At the SevenNet-l3i5+D3(BJ) (machine-learned potential) level, Ba2ZrSnO6 in P4/mmm, tetragonal (remark: without LO-TO splitting) shows a highest zone-center phonon of 697 cm⁻¹. At the PBEsol level, MgAg2SiS4 in Aem2, orthorhombic shows a formation energy of -0.66 eV per atom. According to r2SCAN, TiVGa5 in Pmc2_1, orthorhombic (-1% biaxial strain in the (010) plane) has a longest distance from V to its first shell of neighbours of 2.734 Å and a strain normal to the (010) plane of 0.546 %. At the WC level, ordered Ge1.5Si1.5N4 in R-3m, rhombohedral shows an electron effective mass of 0.32 electron masses.